| compound | space group | system | functional | remark | result |
|---|---|---|---|---|---|
| yttrium iridium germanide Y₄Ir₇Ge₆ | No. 229 | - | HSE06 hybrid DFT | - | volume per atom 17.0 Å³ per atom |
| titanium vanadium selenide Ti₄VSe₈ | No. 12 | - | PET-OMat-S (machine-learned potential) | - | Voigt–Reuss–Hill shear modulus 38.71 GPa; Young's modulus E in the Hill approximation 93.33 GPa; Poisson's ratio νH in the Hill approximation 0.206; isotropic aggregate VP 4.407 km s⁻¹; vt (polycrystal) 2.683 km s⁻¹; Debye characteristic temperature from elastic data 321.0 K |
| lanthanum bismuth arsenide La₂BiAs | No. 123 | at 0.5 GPa | r²SCAN+rVV10 | - | DOS within ~0.2 eV of EF 0.066 states/eV per atom |
| Ba4 Bi4 Ge1 Sn1 | No. 8 | +1.2% biaxial strain in the (010) plane | DFT (PBEsol) | - | strain energy 1.597 meV/atom; mean in-plane stress σ∥ (positive = tensile) 0.625 GPa |
| C₄H₉NO₂Se | No. 2 | - | HSE06+BSE | - | binding energy of the lowest zero-momentum exciton 2.013 eV; excitation energy of the lowest-lying bright excitonic state 4.264 eV; n at 589 nm including e–h interaction 1.829 |
| cobalt(III) selenide | No. 11 | - | MACE-MPA-0 (machine-learned potential) | - | bulk elastic modulus 68 GPa |
| Bi1 F1 S1 | No. 186 | on the lattice of BiSeF | rev-vdW-DF2 | - | me* 0.53 m₀ |
| HfZrNiCo | F-43m | on the lattice of HfZrRuCo | r2SCAN meta-GGA | - | average nearest-neighbor distance ⟨dNN⟩ 2.792 Å; average distance from the Ni site to its 8 nearest neighbors 2.792 Å |
| Ca4 Cl1 Sb1 Se2 | No. 139 | on the lattice of Ca4AsSe2Cl | HSE06 hybrid DFT | - | bulk elastic modulus 53 GPa |
| zirconium niobium indium carbide Zr₃NbIn₂C₂ | No. 156 | - | DFT-LDA | doubtful: it includes the strain energy of another functional's geometry | E_form -0.73 eV per atom |
| yttrium bromide | No. 148 | - | LDA (VWN) | - | computed bandgap 3.86 eV |
| Nb-Co-Mo compound Nb₃Co₂Mo₂ | No. 166 | - | HSE06 hybrid DFT | - | computed bandgap 0.00 eV |